Calculated properties

| formula | space group | case | theory | remark | result |
|---|---|---|---|---|---|
| ordered Ge0.7Si0.3 | R3m, rhombohedral | neutral V_Ge (site 7 of 7), 30-atom cell, Si-rich | DFT-LDA | doubtful | E_f 2.56 eV |
| ZrTiO4 | P2/c | (001) surface, 7.6 Å film | GGA-PBEsol | - | average distance from each atom to its closest neighbor 1.927 Å; film thickness t from the outermost nuclear positions 6.077 Å; separation of the closest pair of atoms 1.802 Å |
| Cd4S3O | P-43m, cubic | - | PBE+D3(BJ) | - | formation enthalpy -0.76 eV atom⁻¹ |
| Co-Pd compound Co2Pd | Immm, orthorhombic | (100)-oriented surface, 5.2 Å film | vdW-DF | - | D(E) averaged from about 0.2 eV below to about 0.2 eV above EF 1.102 states/eV per atom; spin polarisation of the electronic states near the Fermi level -67.77 %; maximum spin magnetic moment on a single atom 1.964 μB |
| indium aluminum phosphide (InAl2P3) | P3m1, trigonal | neutral V_P (next to 3 Al and 1 In), 24-atom cell, from the pure elements | GGA-PBE | - | E_f 3.51 eV |
| Fe-Co-Ni compound Fe2CoNi2 | I4/mmm, tetragonal | - | GGA-PBE | - | D(E) averaged from about 0.2 eV below to about 0.2 eV above EF 0.980 states/eV per atom; spin polarisation of the electronic states near the Fermi level -57.25 %; maximum spin magnetic moment on a single atom 2.580 μB |
| TiS2 | P-3m1 | sheet, 1 layer | optB88-vdW | - | cleavage energy Ecl 0.48 J/m2 |
| ordered SnS0.5Se0.5 | Pmc21, orthorhombic | nanosheet, 3 layers | rev-vdW-DF2 | doubtful | electron affinity (EA) 3.62 eV |
| Nb4Se3S5 | - | sheet | SevenNet-0 (machine-learned potential) | doubtful: the cell and its end members may not have kept one structure | ΔE_mix vs. isostructural 2D NbS2 and 2D NbSe2 -3.705 meV/atom |
| Li2Al2Se3S | Pm, monoclinic | - | MACE-MPA-0 (machine-learned potential) | - | bulk modulus B 34 GPa |
| In2GaAlO6 | R3 | neutral Ga-on-In antisite (site 1 of 2), 40-atom cell, from the pure elements | GGA-PBEsol | - | E_f -0.49 eV |
| ordered GaAs0.2Sb0.8 | R3m, rhombohedral | - | PBE+D3 | doubtful | D(E) averaged from about 0.4 eV below to about 0.4 eV above EF 0.051 states/eV per atom |
| GaAl5N6 | P3m1 | - | HSE06@PBE | - | computed largest energy gap near the Fermi level 4.834 eV; computed energy separation between the highest filled and lowest empty states 4.834 eV |
| tungsten tetraboride | Immm, orthorhombic | Si_B, under +1.5% of biaxial strain in the (001) plane, 1 in 32 | GGA-PBEsol | - | substitution energy 0.98 eV |
| Sb2TeSe | P3m1 | neutral O interstitial, 36-atom cell | PBE+D3(BJ) | - | maximum host-atom displacement Δr_max 0.510 Å |
| Ti2CSi | Imm2, orthorhombic | (100)-oriented surface, 7.3 Å film | GGA-PBEsol | - | D(E) averaged from about 0.2 eV below to about 0.2 eV above EF 0.965 states/eV per atom |
| SiSe2 | Ibam | neutral F interstitial, 36-atom cell, Se-rich | r2SCAN+D3(BJ)-ATM | doubtful: it includes the strain energy of another functional's geometry | E_f -1.69 eV |
| ordered Si2.5Ge1.5C | Cm, monoclinic | As_Ge (site 2 of 3), 1 in 9 | GFN1-xTB (tight binding) | - | D(E) averaged from about 0.4 eV below to about 0.4 eV above EF 0.121 states/eV per atom |
| Hf-Ir compound HfIr3 | - | (111) surface slab, about 9 Å thick, with V for the outermost Hf | revPBE | - | D(E) averaged from about 0.2 eV below to about 0.2 eV above EF 1.128 states/eV per atom |
| manganese aluminum arsenide (Mn2AlAs) | P21, monoclinic | (100)-oriented surface, 4.7 Å film | CHGNet 0.3.0 (machine-learned potential) | - | surface energy σ 0.91 J/m2 |
| platinum monogermanide | - | (010) surface slab, about 7 Å thick, with Zr for the outermost Pt | GGA-PBE | - | D(E) averaged from about 0.2 eV below to about 0.2 eV above EF 0.773 states/eV per atom |
| β-Si3N4 | P63/m | (0001) surface, 7.3 Å film | GGA-PBEsol | - | ionization energy 5.81 eV |
| Bi2O2Te | I4/mmm | (101) surface, 7.7 Å film | GGA-PBE | - | ionization energy 4.19 eV |
| Sr-Ga-Al compound SrGaAl | - | (11-20) surface slab, about 11 Å thick, with In for the outermost Al | GGA-PBEsol | - | average distance from each atom to its closest neighbor 2.822 Å; distance between the outermost atomic planes 9.645 Å; minimum distance d_min from a substitution site to any atom in the rest of the slab 2.633 Å |